Calculations on GaPbTe (#166) with rev-vdW-DF2 yield an average DOS within approximately ±0.2 eV of the Fermi level of 0.528 states/eV per atom. With DFT (r2SCAN), we obtain for Sc₃W₃Bi₂ (#38) (at 2 GPa) an average DOS within approximately ±0.2 eV of the Fermi level of 0.861 states/eV per atom. With DFT-PBEsol, we obtain for a two-dimensional crystal of SrSiCS (remark: doubtful) an average DOS within approximately ±0.2 eV of the Fermi level of 0.491 states/eV per atom. Calculations on MnFeCo₆ (#123) with DFT-PBE (remark: doubtful) yield an average DOS within approximately ±0.2 eV of the Fermi level of 1.208 states/eV per atom, a spin polarization near EF of -46.57 % and a maximum site-projected spin moment of 2.544 μB. With rev-vdW-DF2, we obtain for TiWAgCu2 (I4mm) an average DOS within approximately ±0.2 eV of the Fermi level of 0.887 states/eV per atom. Calculations on CoNiSn₂ (#58) with DFT-PBE yield an average DOS within approximately ±0.2 eV of the Fermi level of 0.576 states/eV per atom. With DFT (r2SCAN), we obtain for Li2Ca (Fd-3m) an average DOS within approximately ±0.2 eV of the Fermi level of 0.750 states/eV per atom. With DFT-PBE, we obtain for Si4GeC3 (P-43m) (-3% biaxial strain in the (001) plane) an average DOS within approximately ±0.2 eV of the Fermi level of 0.130 states/eV per atom, a strain-induced change in total energy of 22.12 meV atom⁻¹ and a mean in-plane stress σ∥ (positive = tensile) of -9.609 GPa. Calculations on TaReS2Se2 (R3m) with vdW-DF-cx yield an average DOS within approximately ±0.2 eV of the Fermi level of 0.662 states/eV per atom. Calculations on Ba₂BiNbO₆ (#123) with LAK yield an average DOS within approximately ±0.2 eV of the Fermi level of 0.107 states/eV per atom. Calculations on CoPdSi₂ (#4) (+1.6% biaxial strain in the (001) plane, other dimensions held) with DFT-PBE yield an average DOS within approximately ±0.2 eV of the Fermi level of 0.463 states/eV per atom, a strain-induced change in total energy of 7.332 meV atom⁻¹ and a mean in-plane stress σ∥ (positive = tensile) of 5.545 GPa. With DFT-PBEsol, we obtain for ScNi₂ (#227) (-1% biaxial strain in the (001) plane) an average DOS within approximately ±0.2 eV of the Fermi level of 0.702 states/eV per atom, a strain-induced change in total energy of 1.867 meV atom⁻¹ and a mean in-plane stress σ∥ (positive = tensile) of -2.234 GPa. With PW91, we obtain for AuIn₂Sn₂ (#41) (+4.5% biaxial strain in the (001) plane) an average DOS within approximately ±0.2 eV of the Fermi level of 0.384 states/eV per atom. With DFT-PBE, we obtain for IrPt₃Si₄ (#6) (-2% uniaxial strain along [001]) an average DOS within approximately ±0.2 eV of the Fermi level of 0.236 states/eV per atom, a strain-induced change in total energy of 4.134 meV atom⁻¹ and a uniaxial normal stress (compression negative) of -4.313 GPa. With SCAN, we obtain for Ti₄NbN₅ (#166) (on the lattice of Hf4NbN5) an average DOS within approximately ±0.2 eV of the Fermi level of 0.502 states/eV per atom. Calculations on ordered Sn₀.₅Ge₀.₅ (#186) (+2.4% uniaxial strain along [0001]) with DFT (r2SCAN) yield an average DOS within approximately ±0.2 eV of the Fermi level of 0.024 states/eV per atom, a strain-induced change in total energy of 5.907 meV atom⁻¹ and a uniaxial normal stress (compression negative) of 2.735 GPa.